First-principles data

crystal & space group & system & method & remark & result \\
\hline
AgHg2AlS4 & I-42m & (100) surface, 8.6 Å film & HSE06 & - & theoretical band gap 2.46 eV \\
(111)-oriented L1₂-ordered Pd$_{3}$Ag surface & - & film thickness 11.3 Å & r²SCAN & doubtful & density of states within about 0.2 eV of the Fermi level 1.125 states/eV per atom \\
(110)-oriented CaIrGaSn surface & Cmc2$_{1}$ & film thickness 11.8 Å & HSE06 & doubtful & density of states within about 0.2 eV of the Fermi level 0.336 states/eV per atom \\
TiHf$_{4}$NbC$_{6}$ & P3m1 & zirconium incorporated on the hafnium sublattice (site 1 of 4), 1 of 16 replaced & HSE06 & - & substitution energy 0.14 eV \\